| Compound | System | Theory | Remark | Result |
|---|---|---|---|---|
| reaction IrCp(CO)2* + H* → Ir(CO)2* + CpH* on Ir(211) | - | RPBE//rev-vdW-DF2 | this method puts whole depositions too far uphill; a pose with a barely broken bond is lower | reaction energy with each species adsorbed separately -0.92 eV |
| gas-phase dissociative electron attachment e⁻ + GeMeBr → GeBr + CH3⁻ | - | PBE0-D3(BJ)//ωB97X-D3(BJ) | not checked against measurements | E_th (thermochemical, 0 K) 2.70 eV |
| gas-phase reaction MoO2(acac)2 → MoO2(CH3C(O)CHC(CH2)O) + Hacac | Hacac: acetylacetone (enol), acac: acetylacetonate | transition-state theory on ωB97M-V//PBE0-D3(BJ) with Lindemann falloff | this method missed its lab check on main-group rates; the saddle lies below the separated products | base-10 logarithm of the reaction rate constant in s⁻¹ at 300 °C in N2 at 100 Pa -4.1 |
| amorphous InGaZnO4 with a low mass density of 5.53 g cm⁻³ | O atom (of a hydroxyl; neighbours Ga at 1.86 Å (which has 4 O), Ga at 1.90 Å (4 O); H at 1.033 Å; 1.03 Å from the defect) at interstitial H (charge +1; as a hydroxyl; nearest metals Ga at 2.3 Å, Ga at 2.3 Å, Zn at 2.5 Å, In at 2.9 Å and In at 3.0 Å) | r2SCAN | such values missed their lab check; a learned potential made the glass; includes a lasting rearrangement of the glass | ¹⁷O NMR quadrupolar coupling parameter C_Q 6.92 MHz; asymmetry parameter of the nuclear quadrupole interaction 0.04 |
| tetragonal (P42/nmc) ZrO2 with Al on 6.25% of the cation sites and compensating vacancies on 1.56% of the O sites | clamped to the polar phase's (001) plane at -3% biaxial strain, in its own lowest orientation, one quasi-random Zr30Al2O63 cell | PBEsol | the same calculation in r2SCAN+rVV10 missed its lab check | energy above the polar Pca2_1 film -34.4 meV per formula unit |
| cubic BAs | H-C pair (H_i–C_As), in its lowest form at each charge | r2SCAN | not checked against measurements | relaxation volume ΔV_rel of the 0 charge state -8.6 Å^3; slope of the defect formation energy versus biaxial strain in the (001) plane (tensile positive) for charge state 0 116 meV/%; strain sensitivity of the defect formation energy under [110] uniaxial tensile stress, signed minimum over orientations (q = 0) 13 meV/%; strain derivative of the defect formation energy for uniaxial stress along [110] (tensile strain positive), charge state 0, maximum over defect orientations 101 meV/% |
| O at the coincidence interface of Cu(111) with β-Si3N4(0001) | one solute atom per 0.50 nm², matched at 9:1 surface cells, rotated by 0°, Si3N4 strained by -0.3% and -0.3% | RPBE | not checked against measurements; an idealized interface, with no sites tried inside the Si3N4 | ΔE_seg for the lowest-energy segregation site, bulk Cu interstitial reference (negative = attractive) -2.88 eV |
| CNH(ads) → NH(ads) + C(ads) on Si-terminated NiSi2(111) | - | harmonic transition-state theory on rev-vdW-DF2 | this method missed its lab check on barriers; the surface itself rearranges; a lower minimum than the products' lies just after the saddle | log10 of the backward rate constant in site⁻¹ s⁻¹ at 300 °C and unit coverages 6.4 |
| the aqueous cleavage of the Si-Si bond of SiH2(OH)-SiF3 (a cluster model of silicon) by F⁻ | 3 further explicit waters, etchant at 1 mol/L, associative path | ωB97M-V/SMD//B3LYP-D4 | this method missed its lab check; no saddle was found, so a constrained structure stands in for it; in ωB97M-V/SMD it lies below a neighboring minimum, so is no barrier from that side | ΔG‡ for Si-O bond formation via TS3 measured from the separated reactants at 25 °C -10.2 kJ mol⁻¹ |
| amorphous phase of In-Ga-Zn-O with 4:2:3 cation stoichiometry | O atom (bonded to 2 In and 1 Zn at 1.89 to 2.05 Å) (the higher in coupling of 2 such), defect-free, quenched sample 3 | HSE06 on r²SCAN geometries | such values missed their lab check; a learned potential made the glass | ¹⁷O NMR quadrupolar coupling parameter C_Q 5.90 MHz |
| amorphous phase of In-Ga-Zn-O with 3:1:1 cation stoichiometry | O atom (bonded to 3 In; 3.14 Å from the defect) at interstitial H (charge +1; as a hydroxyl; nearest metals Zn at 2.4 Å, In at 2.6 Å, Ga at 2.7 Å, In at 3.1 Å and In at 3.1 Å) | LAK on r²SCAN geometries | such values missed their lab check; a learned potential made the glass | ¹⁷O NMR quadrupolar coupling parameter C_Q 3.62 MHz |
| Ga/Ta co-substituted rutile TiO2 (1 Ga and 1 Ta per 8 f.u., each replacing one Ti) | lowest arrangement found, stress-free, space group Cm, the ideal rutile cell's axes a ≤ b, single domain at 0 K and fixed strain | r²SCAN+rVV10 with PBEsol's Born charges and ε∞ | this method missed its lab check; the cell is polar, so this may be a frozen ferroelectric's response; undoped rutile TiO2 comes out much too soft | mean static relative permittivity 130; ε_s along a 144; static dielectric tensor component ε_bb 144; static k value in the c direction 102 |